Calculated properties

| Formula | Space group | System | Method | Result | measured |
|---|---|---|---|---|---|
| hexagonal Ti2SiPb | P-6m2, no. 187 | ε_biax = -0.5% in the (0001) plane | DFT-PBE | density of states within about 0.2 eV of the Fermi level 0.574 states/eV per atom; energy relative to the unstrained cell 0.384 meV/atom; mean in-plane stress, positive in tension -0.567 GPa | - |
| monoclinic Sn2Se3S | Cm, no. 8 | - | PBE+D3(BJ) | energy of formation -0.4 eV/atom | - |
| IrHf2VO8 | Cmm2 | - | DFT (LDA) | energy of formation -2.9 eV/atom | - |
| tetragonal Pd6AlBi | P4/mmm, no. 123 | -0.5% uniaxial deformation along [001] | DFT-PBEsol | mean transverse strain 0.192 % | - |
| orthorhombic CsFePO4 | Pna2_1, no. 33 | - | DFT-r2SCAN | net moment 0.0 μB/atom | - |
| Ti2SiGe | Pmmm | -1.5% biaxial strain in the (001) plane, other dimensions held | TPSS | density of states within about 0.2 eV of the Fermi level 0.567 states/eV per atom | - |
| rhombohedral sodium metaniobate (NaNbO3) | R3m, no. 160 | ε_biax = +1.2% in the (11-20) plane | DFT-PBE | lattice constant c 7.055 Å; density 4.199 g/cm³; mean distance to the nearest neighbour 2.016 Å; shortest distance from Na to its first shell of neighbours 2.533 Å; longest distance from Na to its first shell of neighbours 2.587 Å; strain normal to the (11-20) plane -0.931 % | unstrained NaNbO3 (orthorhombic, Pbcm): density 4.55 g/cm³ |
| orthorhombic MoRhAl | Pmmm, no. 47 | - | DFT-PBEsol | density 7.389 g/cm³; mean distance to the nearest neighbour 2.526 Å; lattice constant a 2.750 Å; lattice constant b 4.108 Å; lattice constant c 4.492 Å; mean distance from the Mo site to its 10 nearest neighbours 2.821 Å | - |
| trigonal LiSi2 | P-3m1, no. 164 | - | DFT-PBE | density 1.890 g/cm³; mean distance to the nearest neighbour 2.508 Å; lattice constant a 3.812 Å; lattice constant c 4.407 Å; mean distance from the Li site to its 6 nearest neighbours 2.849 Å | - |
| orthorhombic Ag5In3Sb4 | Pmm2, no. 25 | ε_biax = +0.8% in the (001) plane | DFT-PBEsol | lattice constant a 4.149 Å; lattice constant b 4.175 Å; lattice constant c 15.82 Å; density 8.309 g/cm³; mean distance to the nearest neighbour 2.950 Å; shortest distance from Ag to its first shell of neighbours 2.872 Å | - |
| rhombohedral ZnAuAlO4 | R3m, no. 160 | under an applied pressure of 16 GPa | DFT-PBEsol | density of states within about 0.2 eV of the Fermi level 0.314 states/eV per atom | - |
| orthorhombic Al2AsNO8 | P222, no. 16 | - | PBE+D3(BJ) | volume 14 Å³/atom | - |